First-principles data

HISS run on zircon-type EuCrO4 (110), thickness t = 5.2 Å finished: net magnetic moment μ = 1.17 μB per atom
mTASK run on Mg3BN3 (110) (space group P4/mmm, No. 123), thickness t = 10.9 Å finished: electron affinity = 0.92 eV